When Ba2AlGa3Te8 (space group P-42m) is calculated with DFT-HSE06, the density is 5.097 g/cm³, the mean distance to the nearest neighbour is 2.778 Å, the lattice constant a is 8.593 Å, the lattice constant c is 6.758 Å, the mean distance from Al to its 4 nearest neighbours is 2.633 Å and the mean distance from Ga to its 4 nearest neighbours is 2.641 Å.

We ran DFT-PBEsol on ordered Mg$_{0.5}$Zn$_{0.5}$Cu (space group Fm-3m) and found that its density is 6.693 g/cm³, its mean distance to the nearest neighbour is 2.595 Å, its lattice constant a is 5.992 Å and its mean distance from the Cu site to its 8 nearest neighbours is 2.595 Å.

We ran DFT-r2SCAN on BaAuCdGe$_2$ (space group I-4m2) and found that its density is 8.304 g/cm³, its mean distance to the nearest neighbour is 2.829 Å, its lattice constant a is 4.617 Å, its lattice constant c is 11.10 Å and its mean distance from the Cd site to its 4 nearest neighbours is 2.749 Å.

We ran r2SCAN+D3(BJ) on Cu2VTe3S (space group Cm) and found that its density is 5.514 g/cm³, its mean distance to the nearest neighbour is 2.339 Å, its lattice constant a is 8.111 Å, its lattice constant b is 7.803 Å, its lattice constant c is 5.668 Å and its β of the conventional cell is 95.53 °.

We ran DFT-r2SCAN on BaTiWO$_6$ (space group P312) and found that its density is 5.783 g/cm³, its mean distance to the nearest neighbour is 2.010 Å, its lattice constant a is 5.207 Å, its lattice constant c is 5.686 Å and its mean distance from the Ti site to its 6 nearest neighbours is 1.957 Å.

When Ca$_3$Mg$_3$N$_4$ (space group C2) is calculated with DFT-r2SCAN, the density is 2.739 g/cm³, the mean distance to the nearest neighbour is 2.159 Å, the lattice constant a is 9.997 Å, the lattice constant b is 5.841 Å, the lattice constant c is 6.212 Å and the β of the conventional cell is 123.6 °.

When Ag2ScF5 (space group Immm) is calculated with DFT-r2SCAN, the density is 5.116 g/cm³, the mean distance to the nearest neighbour is 2.119 Å, the lattice constant a is 4.022 Å, the lattice constant b is 5.645 Å, the lattice constant c is 10.17 Å and the mean distance from the Sc site to its 6 nearest neighbours is 2.008 Å.

When HfMoS$_4$ (space group Pm) is calculated with r2SCAN+D3(BJ), the density is 5.685 g/cm³, the mean distance to the nearest neighbour is 2.446 Å, the lattice constant a is 5.872 Å, the lattice constant b is 3.317 Å, the lattice constant c is 6.337 Å and the β of the conventional cell is 107.7 °.

We ran DFT-r2SCAN on Ta4NbMo (space group Amm2) and found that its density is 14.38 g/cm³, its mean distance to the nearest neighbour is 2.781 Å, its lattice constant a is 4.664 Å, its lattice constant b is 3.267 Å, its lattice constant c is 13.83 Å and its mean distance from Nb to its 8 nearest neighbours is 2.829 Å.

We ran DFT-r2SCAN on YZn2 (space group P-62m) and found that its density is 6.200 g/cm³, its mean distance to the nearest neighbour is 2.758 Å, its lattice constant a is 6.951 Å, its lattice constant c is 4.218 Å and its mean distance from the Y site to its 11 nearest neighbours is 3.122 Å.

We ran DFT-PBEsol on CO$_2$ (space group C222$_1$) and found that its density is 3.096 g/cm³, its mean distance to the nearest neighbour is 1.381 Å, its lattice constant a is 3.888 Å, its lattice constant b is 7.153 Å, its lattice constant c is 6.789 Å and its mean distance from the C site to its 4 nearest neighbours is 1.389 Å. Experimentally, CO2 (solid, Pa-3) has a density of 1564 kg/m³ (194.75 K, solid at sublimation point).

When ZrInGa2 (space group I-4m2, tetragonal) is calculated with DFT-r2SCAN, the density is 7.586 g/cm³, the mean distance to the nearest neighbour is 2.819 Å, the lattice constant a is 3.987 Å, the lattice constant c is 9.517 Å and the mean distance from the Ga site to its 12 nearest neighbours is 3.009 Å.

When VMoSe$_4$ (space group P-6m2) is calculated with r2SCAN+rVV10, the density is 6.217 g/cm³, the mean distance to the nearest neighbour is 2.509 Å, the lattice constant a is 3.318 Å, the lattice constant c is 12.96 Å and the mean distance from the V site to its 6 nearest neighbours is 2.487 Å.

We ran DFT-r2SCAN on WNi$_3$Ga$_2$ (space group P4/mmm) and found that its density is 11.27 g/cm³, its mean distance to the nearest neighbour is 2.511 Å, its lattice constant a is 2.739 Å, its lattice constant c is 9.805 Å and its mean distance from the Ga site to its 12 nearest neighbours is 2.573 Å.

When ZrO$_2$ (space group R-3m) is calculated with r2SCAN+D3(BJ), the density is 5.038 g/cm³, the mean distance to the nearest neighbour is 2.112 Å, the lattice constant a is 3.271 Å, the lattice constant c is 39.45 Å and the mean distance from the O site to its 3 nearest neighbours is 2.112 Å. In experiments on ZrO2 (phase not stated), the density is 5.7 g/cm³ (298 K).

We ran DFT-r2SCAN on V$_5$Pt$_3$ (space group P-4m2) and found that its density is 12.48 g/cm³, its mean distance to the nearest neighbour is 2.455 Å, its lattice constant a is 4.738 Å, its lattice constant c is 4.978 Å and its mean distance from the V site to its first shell of neighbours is 2.454 Å.

When ordered CuS$_{0.5}$Te$_{0.5}$ (space group I-42d) is calculated with DFT-r2SCAN, the density is 5.742 g/cm³, the mean distance to the nearest neighbour is 2.311 Å, the lattice constant a is 5.496 Å, the lattice constant c is 10.98 Å and the mean distance from the Cu site to its 4 nearest neighbours is 2.390 Å.

When Ge3S5Se (space group Cm) is calculated with r2SCAN+D3(BJ), the density is 4.158 g/cm³, the mean distance to the nearest neighbour is 2.410 Å, the lattice constant a is 13.30 Å, the lattice constant b is 3.441 Å, the lattice constant c is 8.410 Å and the β of the conventional cell is 108.4 °.

When ordered SnS$_{0.4}$Se$_{0.2}$Te$_{0.4}$ (space group C2/m) is calculated with DFT-r2SCAN, the density is 5.871 g/cm³, the mean distance to the nearest neighbour is 2.951 Å, the lattice constant a is 14.26 Å, the lattice constant b is 4.296 Å, the lattice constant c is 10.49 Å and the β of the conventional cell is 119.2 °.

When Y$_2$PdRh (space group P4/mmm) is calculated with DFT-r2SCAN, the density is 7.770 g/cm³, the mean distance to the nearest neighbour is 2.978 Å, the lattice constant a is 3.438 Å, the lattice constant c is 6.998 Å and the mean distance from the Rh site to its 8 nearest neighbours is 2.960 Å.

When Ga$_2$Al$_2$P$_3$N (space group R3m) is calculated with DFT-r2SCAN, the density is 3.503 g/cm³, the mean distance to the nearest neighbour is 2.201 Å, the lattice constant a is 3.679 Å, the lattice constant c is 36.43 Å and the mean distance from the N site to its 4 nearest neighbours is 2.124 Å.

We ran DFT-r2SCAN on CaY$_2$S$_3$O (space group Cm) and found that its density is 3.420 g/cm³, its mean distance to the nearest neighbour is 2.482 Å, its lattice constant a is 13.19 Å, its lattice constant b is 3.863 Å, its lattice constant c is 6.580 Å and its β of the conventional cell is 107.1 °.

When ordered TaVSi$_2$Sb$_{0.5}$P$_{1.5}$ (space group I4mm) is calculated with DFT-r2SCAN, the density is 7.288 g/cm³, the mean distance to the nearest neighbour is 2.539 Å, the lattice constant a is 4.849 Å, the lattice constant c is 15.33 Å, the mean distance from Sb to its 4 nearest neighbours is 2.686 Å and the mean distance from P to its 4 nearest neighbours is 2.616 Å.

When Sr$_2$Al$_2$Si$_2$PN$_5$ (space group P1) is calculated with DFT-r2SCAN, the density is 3.881 g/cm³, the mean distance to the nearest neighbour is 1.939 Å, the lattice constant a is 5.458 Å, the lattice constant b is 5.677 Å, the lattice constant c is 6.017 Å and the mean distance from N to its 2 nearest neighbours is 1.797 Å.

We ran DFT-r2SCAN on Rb$_4$HI$_3$ (space group Cmmm) and found that its density is 3.254 g/cm³, its mean distance to the nearest neighbour is 3.477 Å, its lattice constant a is 10.17 Å, its lattice constant b is 14.31 Å, its lattice constant c is 5.072 Å and its mean distance from I to its 6 nearest neighbours is 3.653 Å.

We ran DFT-PBEsol on Gd$_6$Ga$_2$CO (space group Fm-3m) and found that its density is 8.489 g/cm³, its mean distance to the nearest neighbour is 2.577 Å, its lattice constant a is 9.544 Å, its mean distance from O to its 6 nearest neighbours is 2.397 Å and its mean distance from C to its 6 nearest neighbours is 2.374 Å.

When NbP (space group Cmcm) is calculated with DFT-r2SCAN, the density is 6.658 g/cm³, the mean distance to the nearest neighbour is 2.515 Å, the lattice constant a is 3.202 Å, the lattice constant b is 8.918 Å, the lattice constant c is 4.328 Å and the mean distance from the P site to its 2 nearest neighbours is 2.515 Å. Measurements on NbP (β, I41md) find a density of 6.48 g/cm³.

We ran DFT-HSE06 on ordered CdSe$_{0.25}$S$_{0.5}$Te$_{0.25}$ (space group Cm) and found that its density is 5.216 g/cm³, its mean distance to the nearest neighbour is 2.601 Å, its lattice constant a is 16.01 Å, its lattice constant b is 4.329 Å, its lattice constant c is 7.485 Å and its β of the conventional cell is 117.8 °.

When Zr8Co2NiPt (space group P422) is calculated with DFT-r2SCAN, the density is 8.119 g/cm³, the mean distance to the nearest neighbour is 2.715 Å, the lattice constant a is 6.446 Å, the lattice constant c is 5.422 Å and the mean distance from the Pt site to its 10 nearest neighbours is 2.784 Å.

We ran HSE06+D3 on ZrW2O8 (space group P-3m1) and found that its density is 5.261 g/cm³, its mean distance to the nearest neighbour is 1.792 Å and its mean distance from W to its 4 nearest neighbours is 1.775 Å. Experimentally, ZrW2O8 (P213) has a density of 5.08 g/cm³.

We ran DFT-r2SCAN on Fe$_3$RuSi$_4$ (space group Im-3m) and found that its density is 7.299 g/cm³, its mean distance to the nearest neighbour is 2.414 Å, its lattice constant a is 5.576 Å, its mean distance from Fe to its 8 nearest neighbours is 2.414 Å and its mean distance from Ru to its 8 nearest neighbours is 2.414 Å.

When W$_3$Ni$_2$ (space group C2/m) is calculated with DFT-PBEsol, the density is 16.42 g/cm³, the mean distance to the nearest neighbour is 2.534 Å, the lattice constant a is 12.38 Å, the lattice constant b is 4.273 Å, the lattice constant c is 2.610 Å and the β of the conventional cell is 101.6 °.